DFT results

According to r2SCAN+D3(BJ), the tetragonal YZr2N3(001) surface [I4/mmm] (t_film = 13.9 Å) has a surface energy γ of 2.1 J m-2.

According to PET-OMat-S (machine-learned potential), monoclinic Cu4MnTe2Se2 [C2] has an E_f of -0.2 eV atom⁻¹.

At the TM level, the monoclinic Zr3Ta2C5(100) surface [C2/m] (t_film = 9.3 Å) (remark: doubtful: it includes the strain energy of another functional's geometry) shows a surface energy γ of 4.4 J m-2.

At the DFT-LDA level, Nb3C [Pmmn] (remark: doubtful: it includes the strain energy of another functional's geometry) shows an E_f of -0.3 eV atom⁻¹.

At the WC level, the tetragonal TaRh2Zn(100) surface [I4/mmm] (t_film = 4.1 Å) (remark: doubtful: it includes the strain energy of another functional's geometry) shows a surface energy γ of 2.6 J m-2.

At the HSE06 hybrid DFT level, Sr2MnReSi2 [P-4m2] shows a V/N of 25 A^3/atom.

According to SCAN+rVV10, cubic Ga4As3N [Pm-3m] has a density of electronic states g(E) within roughly 0.4 eV on either side of the Fermi level of 0.482 states/eV per atom.

At the PBEsol+D3(BJ) level, BaSrCaPbSe4 [P2/m] (remark: doubtful: it includes the strain energy of another functional's geometry) shows a mixing enthalpy with respect to P2/m Sr2CaPbSe4 and P2/m Ba2CaPbSe4 of 16.16 meV per atom.

At the DFT (PBEsol) level, monoclinic Ge5Si7 [P2] shows a calculated widest band gap in the vicinity of the Fermi level of 0.366 eV and a calculated occupied-unoccupied gap of 0.366 eV.

According to HSE12s, the (010) surface of SrFeO2Cl [C2/m] (7.8 Å film) (remark: not the ground state) has an ionization potential of 6.1 eV.

At the r2SCAN meta-GGA level, a neutral Pd vacancy (site 2 of 2) in BaPd3Ge [Imma] (30-atom cell, from the pure elements) shows a formation enthalpy of 1.1 eV.

According to rev-vdW-DF2, the orthorhombic ordered LaGa0.5Al2.5(010) surface [Amm2] (t_film = 6.6 Å) has a work function Φ of 3.5 eV.

At the r2SCAN meta-GGA level, the rhombohedral Fe3AlGe(10-11) surface [R-3m] (t_film = 8.4 Å) (remark: doubtful) shows a work function Φ of 4.5 eV.

At the MACE-MPA-0 (machine-learned potential) level, rhombohedral ordered TlO3Br0.5Cl0.5 [R3m] (remark: doubtful: it relaxed to a cell whose proportions differ from the given one's by over 8%) shows a c44 of 6.24 GPa, a largest normal-mode wavenumber at the simulation cell's Brillouin-zone center of 876.2 cm⁻¹, an isotropic Poisson ratio (VRH) of 0.322, an aggregate compressional wave velocity VP of 2.303 km/s, a polycrystalline transverse sound velocity of 1.181 km/s and a θD from elastic constants of 144.9 K.

According to optB88-vdW, Hf2Pd2Au [Cmcm] has a calculated E_gap of 0.0 eV.

At the MS2 level, Mg7Sb [Fm-3m] shows a density of electronic states g(E) within roughly 0.4 eV on either side of the Fermi level of 0.383 states/eV per atom.